Computed values

Crystal, Method, Ideal work of separation [J m⁻²], Shortest nearest-neighbour distance across the interface [angstrom], Interface dipole Δ [eV]
Ia-3 gadolinium oxide (110)/P42/mnm titanium dioxide (100), r2SCAN+rVV10, 1.16, 1.79, -2.72